First-principles data

compound	case	theory	remark	BDE at 0 K [eV]
gas-phase dissociation NEt → H2CN + CH3	parent molecule: ethylnitrene	ωB97M-V//ωB97X-D3(BJ)	not checked against measurements	0.97
gas-phase dissociation SiMe3Cl → SiMe2Cl + CH3	-	B2GP-PLYP-D3(BJ)//ωB97X-D3(BJ)	not checked against measurements	3.86
unimolecular decomposition of CoH(CO)2(g) to Co(CO)2(g) and H(g)	-	CCSD(T)//ωB97X-D3(BJ)	not checked against measurements	1.99
the gas-phase dissociation Ta(OH) → Ta + OH	-	CCSD(T)//ωB97X-D3(BJ)	not checked against measurements; includes a large, rough spin-orbit shift; spin-contaminated; an atom's spin-orbit lowering may be too small	4.79
gas-phase dissociation SnCl2(NEtMe) → SnCl2 + NEtMe	-	ωB97M-V//ωB97X-D3(BJ)	not checked against measurements	1.03
RuCl3 + NH2 dissociation channel of the isolated RuCl3(NH2) molecule	-	B2GP-PLYP-D3(BJ)//ωB97X-D3(BJ)	not checked against measurements	2.68
unimolecular decomposition of WF4(g) to WF3(g) and F(g)	-	B2GP-PLYP-D3(BJ)//ωB97X-D3(BJ)	not checked against measurements; a ground state's spin is unsure	5.47
gas-phase dissociation AsH2(iPr) → AsH(iPr) + H	-	B2GP-PLYP-D3(BJ)//ωB97X-D3(BJ)	not checked against measurements	3.00
SnH2 + NH2 dissociation channel of the isolated SnH2(NH2) molecule	-	r2SCAN-D4//ωB97X-D3(BJ)	not checked against measurements	2.14
gas-phase dissociation Ru(Me-amd)2 → Ru(Me-amd) + Me-amd	Me-amd: N,N'-dimethylacetamidinato	ωB97M-V//ωB97X-D3(BJ)	not checked against measurements; a ground state's spin is unsure	4.43
Mo(CO)4 + N2 dissociation channel of the isolated Mo(CO)4(N2) molecule	-	r2SCAN-D4//ωB97X-D3(BJ)	not checked against measurements	0.93
unimolecular decomposition of TaOI2(g) to TaI2(g) and O(g)	-	PBE0-D3(BJ)//ωB97X-D3(BJ)	not checked against measurements; a ground state's spin is unsure	7.95
unimolecular decomposition of CF2Br(g) to CF2(g) and Br(g)	-	ωB97M-V//ωB97X-D3(BJ)	not checked against measurements	1.27
unimolecular decomposition of SeH(CF3)(g) to Se(CF3)(g) and H(g)	-	B2GP-PLYP-D3(BJ)//ωB97X-D3(BJ)	not checked against measurements	3.20
gas-phase dissociation SiMeI3 → SiMeI2 + I	-	CCSD(T)//ωB97X-D3(BJ)	not checked against measurements	2.99
Ru(C2H4)(CO) + CO dissociation channel of the isolated Ru(C2H4)(CO)2 molecule	-	CCSD(T)//ωB97X-D3(BJ)	not checked against measurements; a ground state's spin is unsure	1.79
unimolecular decomposition of CF3NF2(g) to NF2CF2(g) and F(g)	parent molecule: pentafluoromethylamine	B2GP-PLYP-D3(BJ)//ωB97X-D3(BJ)	not checked against measurements	5.27
gas-phase dissociation WO2(NMe2)2 → WO2(NMe2) + NMe2	-	B2GP-PLYP-D3(BJ)//ωB97X-D3(BJ)	not checked against measurements	4.00
gas-phase dissociation Ni(OH)(Me-amd) → Ni(Me-amd) + OH	Me-amd: N,N'-dimethylacetamidinato	PBE0-D3(BJ)//ωB97X-D3(BJ)	not checked against measurements	3.88
gas-phase dissociation Nb(NEt2) → Nb + NEt2	-	B2GP-PLYP-D3(BJ)//ωB97X-D3(BJ)	not checked against measurements	3.56
unimolecular decomposition of MoOFCl(g) to MoFCl(g) and O(g)	-	B2GP-PLYP-D3(BJ)//ωB97X-D3(BJ)	not checked against measurements	6.93
unimolecular decomposition of SiFBr2I(g) to SiFBr2(g) and I(g)	-	CCSD(T)//ωB97X-D3(BJ)	not checked against measurements	3.08
gas-phase dissociation Ga(NHMe) → Ga + NHMe	-	r2SCAN-D4//ωB97X-D3(BJ)	not checked against measurements	3.21
splitting of TeI(g) into atomic tellurium and atomic iodine	-	PBE0-D3(BJ)//ωB97X-D3(BJ)	not checked against measurements	1.93
gas-phase dissociation Hf(NMe2)(OMe) → Hf(OMe) + NMe2	-	ωB97M-V//ωB97X-D3(BJ)	not checked against measurements	3.81
gas-phase dissociation iPr-amd → CH3CNCH(CH3)2 + NiPr	parent molecule: the neutral radical of the N,N'-diisopropylacetamidinato ligand	r2SCAN-D4//ωB97X-D3(BJ)	not checked against measurements	3.38
the gas-phase dissociation Mn2(CO)10 → Mn(CO)5 + Mn(CO)5	-	B2GP-PLYP-D3(BJ)//ωB97X-D3(BJ)	not checked against measurements	2.05
the gas-phase dissociation SeO(OH) → Se(OH) + O	-	PBE0-D3(BJ)//ωB97X-D3(BJ)	not checked against measurements	4.11
gas-phase dissociation Zn(OEt) → Zn + OEt	-	B2GP-PLYP-D3(BJ)//ωB97X-D3(BJ)	not checked against measurements; a structure keeps a stray imaginary mode	1.21
the gas-phase dissociation GeCl3(OEt) → GeCl3 + OEt	-	ωB97M-V//ωB97X-D3(BJ)	not checked against measurements; a structure keeps a stray imaginary mode	3.58
BBr2 + SH dissociation channel of the isolated BBr2(SH) molecule	-	B2GP-PLYP-D3(BJ)//ωB97X-D3(BJ)	not checked against measurements	4.40
gas-phase dissociation TiCpF2 → TiCpF + F	-	ωB97M-V//ωB97X-D3(BJ)	not checked against measurements	6.11